With transition-state theory on PBEsol with r2SCAN+rVV10's prefactor, we obtain for a single iridium adatom on iridium (111) with zirconium on a quarter of the top-layer lattice sites (remark: not checked against measurements; functionals disagree on its spin; the added element's arrangement is assumed; the prefactor is assumed, and may be tenfold off) an exchange frequency per pathway with a surface atom at 25 °C of 5e-10 s⁻¹, an exchange frequency per pathway with a surface atom at 100 °C of 1e-05 s⁻¹, an exchange frequency per pathway with a surface atom at 250 °C of 0.88 s⁻¹ and an exchange frequency per pathway with a surface atom at 400 °C of 470 s⁻¹.

Calculations on La_W point defect in suspended monolayer 2H-WS2 with HSE06 (remark: such sites, shapes and spins missed their lab check) yield a nearest-neighbour La–S distance in charge state +1 of 2.65 angstrom, a Bader net charge on lanthanum in charge state +1 of 1.67 e, a nearest-neighbour La–S distance in charge state 0 of 2.68 angstrom, a Bader net charge on lanthanum in charge state 0 of 1.63 e, a nearest-neighbour La–S distance in charge state -1 of 2.70 angstrom and a Bader net charge on lanthanum in charge state -1 of 1.61 e.

Calculations on B1 MgO with 1 substitutional Be on the Mg sublattice per 16-formula-unit supercell ((111) film at -1% biaxial strain, space group Cm, pseudocubic axes a ≤ b ≤ c) with PBEsol (remark: not checked against measurements; includes local shifts around the defects) yield a site-averaged Mg polar displacement δa of 0.016 angstrom, a mean polar off-centring of magnesium along the b axis of 0.016 angstrom, a mean polar off-centring of magnesium along the c axis of 0.017 angstrom and an ionic polarisation using formal charges of 10.6 μC cm⁻².

With r2SCAN, we obtain for Sc_i in amorphous Al2O3 (net charge +2, mean of per-cell minimum-energy sites) (remark: a learned potential made the glass; an electronic state is unsure; charge or spin leaves the guest in some cells) a Bader partial charge of scandium of 1.93 e and a net spin moment of 1 μB.

With r2SCAN+rVV10, we obtain for the reaction Al-O + H2O → Al-OH + H-O of one molecule with one Al-O bond in glassy Al2O3 (single typical site: bond length 1.79 Å, Al under attack with 4 O neighbors, departing O with 3 Al neighbors and angles to the bond of 125° and 134°) (remark: this method missed its lab check on reaction energies; a learned potential made the glass; other bonds change too; the search is unsure in glasses with a metal; the attacked bond doesn't fully break) an energy of the product minus that of the free molecule plus the empty glass of 0.42 eV.

With B2GP-PLYP-D3(BJ)//ωB97X-D3(BJ), we obtain for the gas-phase dissociative electron attachment e⁻ + AlMe2(O2CH) → AlMe(O2CH)⁻ (rearranged) + CH3 (remark: not checked against measurements) a 0 K thermochemical threshold energy of 2.54 eV.

Calculations on aqueous-phase C3H8NO2S⁺ (singlet, protonated at amine N, carboxyl O and thiol S; ligand, in any protonation state: L-cysteinate) with ωB97M-V/SMD//B3LYP-D4 with no outer waters yield a HOMO energy of -9.690 eV, a LUMO level (possibly a diffuse orbital) of 0.701 eV, a solvation energy ΔE_solv in implicit solvent of -314.4 kJ/mol and a μ about the COM of 7.75 D.

Calculations on the reaction H2O(g) → O(surface) + H2(g) on initially unpassivated TiN(100) with oxygen adsorbed to an areal density of 22.4 atoms/nm² (surface unit cell of 0.71 nm²) with rev-vdW-DF2//r2SCAN+rVV10 (remark: not checked against measurements; a rebuilt layer, which a real surface needn't reach; the slab may be too thin) yield a coverage-averaged reaction energy, 0 → this coverage of -0.45 eV.

Calculations on an O atom (bonded to 3 In and 1 Zn; 2.45 Å from the defect) at interstitial H (charge -1; as a hydroxyl; nearest metals Zn at 2.2 Å, In at 2.4 Å, In at 2.6 Å, Ga at 2.7 Å and Zn at 3.2 Å) in amorphous In-Ga-Zn-O (In:Ga:Zn = 4:1:1) with r2SCAN (remark: not checked against measurements; a learned potential made the glass; the structure isn't a minimum in HSE06; metals trap two of the electrons, and in HSE06 such forms are almost never as stable as charge +1; includes a lasting rearrangement of the glass; without the cell's charged background, about 0.2 eV higher per unit of positive charge; with the core hole its sign may differ) yield an initial-state chemical shift of the O 1s binding energy from its mean in the defect-free film of 0.30 eV and an initial-state oxygen 1s core-electron binding energy minus that of the same atom without the defect of 0.01 eV.

With HSE06, we obtain for Ge replacing Al in AlSb [#216] (charge state +1) (remark: its small supercell probably lowers the symmetry) a Ge–Sb interatomic distance (4 closest Sb neighbours) of 2.67 angstrom and a Ge–Sb stretching force constant for the 4 nearest Sb neighbors of 5.5 eV/Å².

Calculations on gaseous PHF2 (name: difluorophosphine) with binary-encounter-Bethe (BEB) theory on Hartree-Fock orbitals with an ωB97M-V threshold (remark: not checked against measurements) yield a kiz (Maxwellian, Te = 2 eV) of 6.9e-17 m³/s, a kiz (Maxwellian, Te = 3 eV) of 6e-16 m³/s, a kiz (Maxwellian, Te = 5 eV) of 4.3e-15 m³/s and a kiz (Maxwellian, Te = 10 eV) of 2.6e-14 m³/s.

With rev-vdW-DF2 on r2SCAN+rVV10 geometries, we obtain for one N2 molecule on free-standing nanoporous graphene (a C10 unit of two fused rings removed, 8 edge atoms each passivated by one H) (remark: r2SCAN+rVV10 missed its lab check on the few such cases measured; partly strain, at r2SCAN+rVV10's lattice constant) a permeation TS energy (gas-phase reference) of 0.194 eV and an energy difference between the permeation transition state and the physisorbed state of 0.31 eV.

With HSE06-D3(BJ)//r2SCAN+rVV10, we obtain for the reaction O-H* + RuCp2 → O-Ru(C5H5)* + CpH (RuCp2 = bis(cyclopentadienyl)ruthenium) at a full inhibitor layer of trimethoxy(propyl)silane (bound by Si(nPr)(OMe)3 + H* → SiC5H13O2* + CH4O; 2.8 per nm²) on amorphous SiO2 with 4.1 OH/nm² (1.45 nm² surface unit cell) (remark: not checked against measurements; from a constrained structure, not a true saddle; one patch of a glass that a learned potential made; the slab has a lower form) an apparent activation energy relative to the separated reactants of 5.40 eV, a barrier height measured from the adsorbed state of 5.95 eV and a change in transition-state energy due to the inhibitor (inhibited − uninhibited, most favorable site on each) of 4.63 eV.

Calculations on aqueous-phase Si–H bond scission by NH3 in the native silicon oxide model cluster Si(OSiH3)3-H (plus 3 explicit H2O, etchant conc. 1 M, proceeding associatively on a path other than the lowest found) with ωB97M-V/SMD//B3LYP-D4 (remark: this method missed its lab check) yield a largest free energy barrier at 25 °C measured from the reactants or any preceding minimum of 137.1 kJ/mol.

With r2SCAN+rVV10, we obtain for α-PbO2-like TiO2 with Te occupying 3 of the Ti sites in 8 formula units (single stress-free SQS cell, P1) (remark: not checked against measurements; the α-PbO2-type cell is partly reconstructed; the α-PbO2-type cell's phonons weren't tested) a shortest crystallographic axis length of 4.895 angstrom, a median cell edge length of 5.450 angstrom, a maximum cell edge length, max(a, b, c) of 5.515 angstrom, a cell volume per formula unit of 36.43 Å3 and a maximum deviation of the atoms from their ideal crystallographic positions of 1.10 angstrom.

With ωB97M-V//ωB97X-D3(BJ), we obtain for the unimolecular decomposition of the free SrF2 cation to F + SrF⁺ (remark: not checked against measurements) a D(0 K) of 0.86 eV.

Calculations on chlorine incorporated in place of oxygen in a low-density amorphous InGaZnO4 network (mass density 4.75 g/cm³) (on the oxygen site formerly bound to gallium at 1.88 Å, zinc at 2.01 Å and indium at 2.26 and 2.45 Å, Fermi energy at the conduction band edge, with respect to ½Cl2 and ½O2) with r2SCAN (remark: a learned potential made the glass; not checked against measurements; one site in one model) yield an E_f (q = +1) of 1.74 eV and an E_f (q = -1) of 2.01 eV.

With PBEsol ΔSCF on r2SCAN+rVV10 geometries, we obtain for a Cl atom (bonded to Ta; one of 5 alike) of intact adsorbed TaCl5 on (2×1)-reconstructed Si(100) surface with one Si–OH and one Si–H per dimer, all Si–OH on the same side of the row (0.85 nm⁻² coverage) (remark: its lab check passed, but had no case like this) a Cl 2p3/2 binding energy (referenced to the vacuum level of the adsorbate-free surface, calibrated to one measured line) of 203.40 eV.

Calculations on the reaction CH2C(CH2)OH* → CH2C(CH)OH* + H* on Ni(111) with r2SCAN+rVV10//rev-vdW-DF2 (remark: the same calculation in rev-vdW-DF2 missed its lab check) yield a barrier height from the adsorbed reactant to the transition state of 0.58 eV.

Calculations on H2PO4⁻-promoted hydrolytic scission of the Si–N bond of the Si3N4 model cluster Si(NH2)2F-NHSiH3 in water (with 3 extra explicit water molecules and 1 M etchant, via an associative route) with ωB97M-V/SMD//B3LYP-D4 (remark: this method missed its lab check) yield an electronic energy of the sixth intermediate relative to the separated reactants (adduct) of -112.1 kJ/mol, an electronic energy of the seventh transition state relative to the separated reactants (H transfer) of -110.5 kJ/mol, an electronic energy of the seventh intermediate relative to the separated reactants (adduct) of -136.5 kJ/mol, an electronic energy of the eighth transition state relative to the separated reactants (Si-N breaks) of -102.2 kJ/mol and a relative electronic energy of the product complex (separated reactants set to zero) of -134.6 kJ/mol.

With HSE06 + Boltzmann transport with a constant mean free path, we obtain for NbPd2 [#71] (r²SCAN geometry, a < b < c setting) (remark: the same calculation in r2SCAN missed its lab check; the mean Hall coefficient's sign depends on the scattering that is assumed; so anisotropic that a polycrystal's value can lie far from the mean) an ordinary low-field Hall coefficient RH for B ∥ a at 295 K (negative for electrons) of -0.828 ×10⁻¹⁰ m³/C, a low-field ordinary Hall constant at 295 K for a field applied along the b direction (positive if hole-like) of -1.29 ×10⁻¹⁰ m³/C, an ordinary part of the weak-field Hall coefficient at 295 K for H//c (RH < 0 if electron-like) of 1.00 ×10⁻¹⁰ m³/C and an ordinary RH at 295 K (low-field limit, directional average, negative if electron-like) of -0.374 ×10⁻¹⁰ m³/C.

With transition-state theory on optB88-vdW//r2SCAN+rVV10, we obtain for (cyclopentadienyl)tris(dimethylamido)hafnium adsorbed on a full inhibitor layer of benzenethiol (bound by PhSH + NH2* → C6H5S* + NH3; 3.4 per nm²) on amorphous Si3N4 with 4.3 NH2 and 4.3 NH per nm² (1.16 nm² cell, gas at 10 Pa) (remark: not checked against measurements; one patch of a glass that a learned potential made; the slab has a lower form; with estimated vibrations) a log₁₀ of the equilibrium fractional surface coverage of the undissociated molecule at 250 °C, reactions excluded of -6.5.

With a collision-limit estimate on r2SCAN-D4//PBE0-D3(BJ), we obtain for the gas-phase reaction Mg(acnac)2 → Mg(acnac) + acnac (acnac: 4-methylamino-3-penten-2-onato) (remark: not checked against measurements) an upper-bound log10 k(p→∞) at 200 °C, with k in s⁻¹ of -31.5, an upper-bound log10 k(p→∞) at 300 °C, with k in s⁻¹ of -22.4 and an upper-bound log10 k(p→∞) at 400 °C, with k in s⁻¹ of -16.0.

Calculations on a parallel bilayer of WS2 on MoS2 midway between AbA BcB and AbA CaC stacking (sites lettered from the bottom, anions in capitals, strained to a common lattice) with LDA (remark: not checked against measurements) yield a relative stacking energy (AbA BcB set to zero) of 17.75 meV per unit cell, a perpendicular distance between facing atomic planes of neighbouring layers of 3.060 angstrom and a potential step ΔV (upper minus lower vacuum) of 35.3 mV.

With r2SCAN, we obtain for an O atom (bonded to 1 In, 1 Ga and 1 Zn; 3.23 Å from the defect) at interstitial H (charge -1; as H on metal; nearest metals In at 1.8 Å, In at 2.3 Å, In at 2.4 Å, Zn at 2.7 Å and In at 3.4 Å) in amorphous In-Ga-Zn-O (In:Ga:Zn = 5:1:3) (remark: not checked against measurements; a learned potential made the glass; usually not the lowest form at this charge; includes a lasting rearrangement of the glass; without the cell's charged background, about 0.2 eV higher per unit of positive charge; with the core hole its sign may differ) an initial-state chemical shift of the O 1s binding energy from its mean in the defect-free film of -0.15 eV and an initial-state oxygen 1s core-electron binding energy minus that of the same atom without the defect of -0.02 eV.

With PBE0-D3(BJ), we obtain for gaseous Cu(nacnac)(N2) (nacnac: N,N'-dimethyl-2,4-pentanediiminato) a shortest Cu-N distance, centre to ligand of 1.807 angstrom, a largest Cu-N separation between central Cu and a ligand N of 1.909 angstrom, a q_IAO of the central Cu of 0.80 e and an atoms-in-molecules (AIM) charge of the central Cu atom of 0.73 e.

With LDA, we obtain for wurtzite Al0.67Sc0.33N with La on 16.7% of the cation sites ((0001) film at +2% biaxial strain, one quasi-random Al24Sc16La8N48 cell) (remark: the same calculation in r2SCAN+rVV10 missed its lab check) a square of the thickness-mode electromechanical coupling factor kt of 22.0 %.

With harmonic transition-state theory on RPBE//rev-vdW-DF2, we obtain for the reaction SiHI2* → SiI2* + H* on Si-terminated Mo3Si(110) a log10(k1/s⁻¹), forward step, T = 200 °C of 8.4, a log10(k1/s⁻¹), forward step, T = 300 °C of 9.2, a log10(k1/s⁻¹), forward step, T = 400 °C of 9.8 and a log10 of the reverse rate constant in s⁻¹ at 300 °C, per site at unit coverages of 11.9.

With PBEsol + transition-state theory with r2SCAN vibrations, we obtain for the Zr vacancy on Si-terminated C49 ZrSi2(130) (bulk-truncated surface, most stable termination) (remark: the same calculation in r2SCAN missed its lab check on pure metals' adatoms; its lowest form is Si vacancy plus Zr vacancy plus Si adatom; a lower path may exist; a lower form of the defect may exist; this ideal face wouldn't be stable in equilibrium) a log10 of the defect diffusivity along [001] in cm²/s at 300 °C of -24.1, a log10 [δ_sD_s (cm³/s)] along [001], 100 °C, stoichiometric compound of -50.3, a log10 [δ_sD_s (cm³/s)] along [001], 300 °C, stoichiometric compound of -36.0 and a log10 [δ_sD_s (cm³/s)] along [001], 400 °C, stoichiometric compound of -32.1.

Calculations on an O atom (bonded to 1 Ga and 3 Zn; 3.76 Å from the defect) at an O vacancy (charge +2; the missing O was bonded to 1 In and 3 Zn; nearest metals In at 1.6 Å, Zn at 2.5 Å, Zn at 2.5 Å, Zn at 2.7 Å and Ga at 3.0 Å) in amorphous In-Ga-Zn-O (In:Ga:Zn = 1:1:4) with HSE06 on r2SCAN geometries (remark: such values missed their lab check; a learned potential made the glass) yield a ¹⁷O quadrupolar coupling constant C_Q of -2.82 MHz.

Calculations on the elementary step CH3CCH* → CH3CC* + H* over Al/Ni-terminated NiAl(110) with 12.8 Al adatoms per nm² (0.94 nm² surface supercell) with rev-vdW-DF2 yield a stretched C-H bond length in the TS geometry (bond breaking) of 1.71 angstrom, an absolute value of the transition-state imaginary frequency, frozen slab of 953 cm^-1 and a zero-point vibrational energy correction to the forward reaction barrier of -0.16 eV.

Calculations on an O atom (bonded to 1 In, 1 Ga and 2 Zn; 3.79 Å from the defect) at an O vacancy holding one H (charge -1; as H on metal; the missing O was bonded to 2 In, 1 Ga and 1 Zn; nearest metals Zn at 1.9 Å, Ga at 2.0 Å, In at 2.1 Å, In at 2.4 Å and Ga at 3.4 Å) in amorphous In-Ga-Zn oxide (In:Ga:Zn = 3:1:2) with LAK on r2SCAN geometries (remark: such values missed their lab check; a learned potential made the glass; it may ionize in a larger cell; metals trap two of the electrons, and in HSE06 such forms are almost never as stable as charge +1) yield a ¹⁷O quadrupolar coupling constant C_Q of 2.20 MHz.